| Formula | Symmetry | Case | Functional | Remark | Result | measured |
|---|---|---|---|---|---|---|
| KF | Fm-3m | - | DFT-PBE | - | a 5.421 Å; D<sub>calc</sub> 2.422 g/cm^3; mean nearest-neighbor separation 2.711 Å; shortest K nearest-neighbour distance 2.711 Å; longest K bond length in the first coordination shell 2.711 Å | a = 5.351 Å (rock salt), density 2.48 g/cm³ (NaCl type, 293 K) |
| TiSi<sub>6</sub>C<sub>7</sub> | R3m | +1.5% biaxial strain in the (0001) plane | MACE-MPA-0 (machine-learned potential) | - | mean atomic volume 11.2 Å3/atom | - |
| Mn<sub>3</sub>Fe<sub>3</sub>GaSi | R3m | +1.5% uniaxial strain along [0001] | DFT-PBE | doubtful | magnetic moment per atom 0.50 μB/atom | - |
| Ru<sub>2</sub>CuNi | Pmmm | -1.5% biaxial strain in the (001) plane | DFT-PBEsol | - | D(E) averaged from about 0.2 eV below to about 0.2 eV above E<sub>F</sub> 1.121 states/eV per atom; average v<sub>F</sub> 3.390 10⁵ m/s; E(ε) − E(0) 4.177 meV atom⁻¹; average of the two in-plane principal stresses (tension taken as positive) -3.795 GPa | - |
| FeNi2As2O8 | Cmce | - | DFT-r2SCAN | - | maximum local spin moment 3.670 μ_B | - |
| Ga<sub>6</sub>PAs<sub>5</sub> | P3m1 | - | DFT-PBE | - | CBM effective mass 0.03 m_0 | - |
| Cd4SSeTe2 | Pm | at 1 GPa | optB86b-vdW | doubtful: the gap is so narrow that the bands may be crossed or inverted | calculated energy gap 0.11 eV | - |
| InGaNSb | R3m | -2.4% uniaxial strain along [0001] | PBEsol+D3(BJ) | doubtful | average v<sub>F</sub> 4.235 10⁵ m/s | - |